## bare W(110), ZrCl4 adsorbed on a full inhibitor layer of aniline (bound by aniline → C6H6N* + ½ H2; 2.7 per nm²), less one molecule per cell,, 1.48 nm² cell
r2SCAN+rVV10 results
remark: not checked against measurements
ΔE_ads for the molecularly adsorbed state (negative = stable): -3.05 eV

## amorphous SiO2 surface with an OH density of 4.1 nm⁻², reaction O-H* + MoO2Cl2 → O-MoO2Cl* + HCl at a full inhibitor layer of (dimethylamino)dimethyl(3,3,3-trifluoropropyl)silane (bound by SiMe2(C2H4CF3)(NMe2) + H* → SiC5H10F3* + C2H7N; 2.1 per nm²), 1.45 nm² slab cell, gas phase at 10 Pa
transition-state theory on optB88-vdW//r2SCAN+rVV10 results
remark: not checked against measurements; an unconfirmed saddle; one patch of a glass that a learned potential made; the slab has a lower form; with estimated vibrations
activation energy for reaction out of the adsorbed state from the Arrhenius equation at 400 °C: 0.79 eV
lg(k/s⁻¹) for the reaction starting from the adsorbed state, 400 °C: 5.7
decadic logarithm of the reverse reaction rate constant, k in s⁻¹, at 400 °C: 11.5
log10 γ (γ = reaction probability per collision) at 400 °C: -6.9

## amorphous HfO2 surface with an OH density of 6.7 nm⁻², reaction O-[C4H12NSi]* + MoO2Cl2 → O-MoOCl2(O[C4H12NSi])* at a full inhibitor layer of bis(dimethylamino)dimethylsilane (bound by SiMe2(NMe2)2 + H* → SiC4H12N* + C2H7N; 1.7 per nm²), 1.19 nm² slab cell, gas phase at 10 Pa
transition-state theory on rev-vdW-DF2//r2SCAN+rVV10 results
remark: not checked against measurements; an unconfirmed saddle; one patch of a glass that a learned potential made; the product can fall back, so it assumes a further step that takes 1 s; with estimated vibrations
base-10 logarithm of the per-site net rate in s⁻¹ at 250 °C, assuming no competing reactions: -10.6
base-10 logarithm of the per-site net rate in s⁻¹ at 400 °C, assuming no competing reactions: -8.5
base-10 logarithm of the per-site net rate in s⁻¹ at 550 °C, assuming no competing reactions: -8.9

## clean TiN (100) facet, bis(ethylcyclopentadienyl)ruthenium adsorbed on a full inhibitor layer of butanoic acid (bound by nPrCOOH → C4H7O2* + ½ H2; 5.6 per nm²), less one molecule per cell,, slab cell with a surface area of 1.78 nm²
transition-state theory on optB88-vdW//r2SCAN+rVV10 results
remark: not checked against measurements; with estimated vibrations
Ea(molecular desorption, 250 °C) in the Arrhenius rate law: 0.83 eV
log10[k_des,mol (s⁻¹)] at 150 °C: 8.3
log10[k_des,mol (s⁻¹)] at 250 °C: 10.2
log10[k_des,mol (s⁻¹)] at 350 °C: 11.5

## amorphous-like RuO2 layer on Ru(0001) with 3.8 surface OH per nm² (modelling Ru's native oxide), reaction RuCp2 → Ru(C5H5)* + C5H5* (RuCp2 = bis(cyclopentadienyl)ruthenium), 1.57 nm² slab cell, gas phase at 10 Pa
transition-state theory on rev-vdW-DF2//r2SCAN+rVV10 results
remark: this method missed its lab check on sticking probabilities; a lower path may exist; a structure isn't fully relaxed; its electronic state is in doubt; one patch of a glass that a learned potential made; the product can fall back, so it assumes a further step that takes 1 s; the saddle may be that of another motion
base-10 logarithm of the per-site net rate in s⁻¹ at 150 °C, assuming no competing reactions: -10.9
base-10 logarithm of the per-site net rate in s⁻¹ at 250 °C, assuming no competing reactions: -11.5
base-10 logarithm of the per-site net rate in s⁻¹ at 350 °C, assuming no competing reactions: -11.9
base-10 logarithm of the per-site net rate in s⁻¹ at 450 °C, assuming no competing reactions: -12.1

## clean (0001) facet of Ru, reaction Ru(acac)2(CO)2 → Ru(acac)2(CO)* + CO* (Ru(acac)2(CO)2 = bis(acetylacetonato)dicarbonylruthenium) at a full inhibitor layer of bis(dimethylamino)dimethylsilane (bound by SiMe2(NMe2)2 → SiC6H17N2* + ½ H2; 1.9 per nm²), less one molecule per cell,, 1.57 nm² slab cell, gas phase at 10 Pa
transition-state theory on rev-vdW-DF2//r2SCAN+rVV10 results
remark: not checked against measurements; with estimated vibrations
activation energy for reaction out of the adsorbed state from the Arrhenius equation at 250 °C: 0.15 eV
lg(k/s⁻¹) for the reaction starting from the adsorbed state, 250 °C: 11.6
decadic logarithm of the reverse reaction rate constant, k in s⁻¹, at 250 °C: 6.7
log10 of the gross forward rate per site in s⁻¹ at 250 °C, not corrected for the reverse reaction: 4.1

## bare Cu(111), reaction [C6H6N]* + AlCl3 → Cl* + [C6H6N]AlCl2 at a full inhibitor layer of aniline (bound by aniline → C6H6N* + ½ H2; 5.4 per nm²), 1.48 nm² cell
rev-vdW-DF2//r2SCAN+rVV10 results
remark: not checked against measurements; a lower path may exist; a surface atom is drawn up, over an unknown barrier; an inhibitor lifts off the surface, over an unknown barrier; from a constrained structure, not a true saddle; includes a rearrangement of the surface
apparent activation energy relative to the separated reactants: 1.84 eV
Ea from the adsorbed state: 2.51 eV

## Mo(110)-(2×1)-O (0.5 ML, threefold hollow sites), reaction Hf(NMe2)4 → HfC6H18N3* + C2H6N* (Hf(NMe2)4 = tetrakis(dimethylamido)hafnium) at a full inhibitor layer of (dimethylamino)trimethylsilane (bound by SiMe3(NMe2) → SiC3H9* + C2H6N*; 1.1 per nm²), slab cell with a surface area of 1.82 nm²
rev-vdW-DF2//r2SCAN+rVV10 results
remark: not checked against measurements; the inhibitors move aside, over an unknown barrier
reaction energy to the adsorbed products, relative to the separated reactants: -1.18 eV